Crystal & System & Functional & Remark & Adsorption energy before reaction (negative if bound) [eV] \\
\hline
clean Si(001)-(2×1) surface & reaction SiH3CH3(g) → SiH2CH3* + H* (dissociative adsorption) at facing atoms of two dimer rows (bare Si and bare Si), 2.36 nm² surface cell & r2SCAN+rVV10 & not checked against measurements & -0.61 \\
α-cristobalite SiO2(101) terminated by 4.9 non-geminal single silanol groups per nm² & reaction O-InMe2* + O3 → O-InMe(OOOMe)* (oxidant's insertion; following O-H* + InMe3 → O-InMe2* + CH4; the grafted In is bonded to one O and one OH of the surface), 1.63 nm² surface cell & RPBE//r2SCAN+rVV10 & not checked against measurements; the surface has already gained unpaired spins & -0.08 \\